Simulation summary

hybrid DFT (HSE06) predicts that ScCm3O6 [P21/c] has a calculated bandgap of 4.64 eV.
r2SCAN+rVV10 gives elpasolite Cs2NaScBr6 a D_calc of 4.08 g/cm3, an energy relative to competing phases of -12 meV atom⁻¹ and a cohesive energy (E_coh) of 3.61 eV per atom.
DFT (PBE) gives Sc5MnSi4 [C2/m] a D_calc of 3.58 g/cm3, a cohesive energy (E_coh) of 4.96 eV per atom and a D(EF) of 0.62 per eV per atom.
r2SCAN+U predicts that SrCr(BO3)2 [P-1] has a calculated Eg (direct) of 0.57 eV.